Calculated properties

When interstitial H at the Si core of the Frank partial of vacancy type in SiC (P63mc) (4H polytype, b = 1/4[0001], ξ along ⟨11-20⟩, faulted (0001) plane, lowest-energy core among those searched, 12.3 Å line length per defect) is calculated with r²SCAN, the d_min(H–X) in bulk, X = any neighboring atom, charge state +1 is 1.11 angstrom and the Löwdin partial charge of H in the bulk for the +1 charge state is 0.26 e.